DFT results

In$_{4}$Au$_{4}$Ba [P4$_{2}$/nmc] by r²SCAN => mean Bader basin volume (Ba) 29.2 Å³, mean Bader basin volume (Au) 27.2 Å³, mean Bader basin volume (In) 20.9 Å³
U [Cmcm] by r²SCAN => mean Bader basin volume (U) 19.6 Å³
SnSrSb [P4/nmm] by r²SCAN+rVV10 => mean Bader basin volume (Sr) 20.6 Å³, mean Bader basin volume (Sn) 35.0 Å³, mean Bader basin volume (Sb) 46.8 Å³
W$_{2}$AgLuO$_{8}$ [C2/m] by r²SCAN => mean Bader basin volume (Ag) 18.4 Å³, mean Bader basin volume (Lu) 11.5 Å³, mean Bader basin volume (W) 9.0 Å³, mean Bader basin volume (O) 12.6 Å³
HfMn$_{2}$Ge$_{4}$O$_{12}$ [P4/nbm] by r²SCAN+U => mean Bader basin volume (Mn) 10.6 Å³, mean Bader basin volume (Hf) 9.7 Å³, mean Bader basin volume (Ge) 7.3 Å³, mean Bader basin volume (O) 13.8 Å³
Al$_{4}$ZnAg$_{3}$Sr$_{2}$ [P-4m2] by r²SCAN => mean Bader basin volume (Sr) 19.4 Å³, mean Bader basin volume (Ag) 30.6 Å³, mean Bader basin volume (Zn) 22.9 Å³, mean Bader basin volume (Al) 15.8 Å³
CuNiBaAs$_{2}$ [I-4m2] by r²SCAN => mean Bader basin volume (Ba) 26.0 Å³, mean Bader basin volume (Ni) 14.0 Å³, mean Bader basin volume (Cu) 13.5 Å³, mean Bader basin volume (As) 24.3 Å³
Fe$_{2}$CrV$_{5}$ [I4/mmm] by r²SCAN => mean Bader basin volume (V) 11.6 Å³, mean Bader basin volume (Cr) 14.1 Å³, mean Bader basin volume (Fe) 14.9 Å³
NiTi$_{3}$ [Pm-3n] by r²SCAN => mean Bader basin volume (Ti) 12.9 Å³, mean Bader basin volume (Ni) 21.2 Å³
C$_{11}$H$_{19}$ClNNbOSi [P-1] by r²SCAN+rVV10 => mean Bader basin volume (N) 16.6 Å³, mean Bader basin volume (H) 7.0 Å³, mean Bader basin volume (Nb) 12.0 Å³, mean Bader basin volume (Si) 4.0 Å³, mean Bader basin volume (C) 11.0 Å³, mean Bader basin volume (O) 17.9 Å³
Tl$_{2}$SeCl$_{2}$F$_{4}$ [I4/mmm] by r²SCAN => mean Bader basin volume (Tl) 30.0 Å³, mean Bader basin volume (Se) 10.6 Å³, mean Bader basin volume (Cl) 27.7 Å³, mean Bader basin volume (F) 15.3 Å³
TcTaSi [P-62m] by r²SCAN => mean Bader basin volume (Ta) 13.5 Å³, mean Bader basin volume (Tc) 16.5 Å³, mean Bader basin volume (Si) 13.9 Å³
InYSi [Cmcm] by r²SCAN => mean Bader basin volume (Y) 16.8 Å³, mean Bader basin volume (In) 28.2 Å³, mean Bader basin volume (Si) 23.3 Å³
CoCaC$_{2}$ [Cc] by r²SCAN => mean Bader basin volume (Ca) 12.1 Å³, mean Bader basin volume (Co) 13.7 Å³
Y5Zn2Te [I4/mcm] by r²SCAN => mean Bader basin volume (Y) 20.5 Å³, mean Bader basin volume (Zn) 32.3 Å³, mean Bader basin volume (Te) 41.4 Å³
Sr$_{3}$AsP$_{2}$ [P-62m] by r²SCAN+rVV10 => mean Bader basin volume (Sr) 20.7 Å³, mean Bader basin volume (As) 38.8 Å³, mean Bader basin volume (P) 36.5 Å³
Rh$_{3}$Y$_{2}$Ge$_{5}$ [Ibam] by r²SCAN => mean Bader basin volume (Y) 15.5 Å³, mean Bader basin volume (Rh) 19.7 Å³, mean Bader basin volume (Ge) 17.4 Å³
InPt$_{8}$Sr$_{3}$ [R3m] by r²SCAN => mean Bader basin volume (Sr) 16.2 Å³, mean Bader basin volume (Pt) 20.6 Å³, mean Bader basin volume (In) 19.0 Å³
C$_{10}$H$_{10}$ClNO [P2$_{1}$] by r²SCAN+rVV10 => mean Bader basin volume (C) 10.1 Å³, mean Bader basin volume (H) 5.7 Å³, mean Bader basin volume (O) 17.1 Å³, mean Bader basin volume (N) 10.4 Å³, mean Bader basin volume (Cl) 34.8 Å³
Mn$_{3}$W$_{2}$Si [R-3m] by r²SCAN => mean Bader basin volume (W) 15.8 Å³, mean Bader basin volume (Mn) 10.6 Å³, mean Bader basin volume (Si) 12.8 Å³
Ti8VSb2 [Immm] by r²SCAN => mean Bader basin volume (Ti) 14.3 Å³, mean Bader basin volume (V) 18.6 Å³, mean Bader basin volume (Sb) 30.0 Å³
Pd$_{2}$Mg$_{4}$La [Cmmm] by r²SCAN => mean Bader basin volume (La) 24.0 Å³, mean Bader basin volume (Mg) 12.2 Å³, mean Bader basin volume (Pd) 40.0 Å³
EuAu$_{3}$(CN)$_{6}$·3H$_{2}$O [P6$_{3}$/mcm] by r²SCAN+rVV10 => mean Bader basin volume (Eu) 15.2 Å³, mean Bader basin volume (Au) 23.4 Å³, mean Bader basin volume (C) 10.8 Å³, mean Bader basin volume (O) 16.8 Å³, mean Bader basin volume (N) 18.5 Å³, mean Bader basin volume (H) 2.0 Å³
AuPt$_{2}$B [R3m] by r²SCAN => mean Bader basin volume (Pt) 16.6 Å³, mean Bader basin volume (Au) 19.1 Å³, mean Bader basin volume (B) 5.6 Å³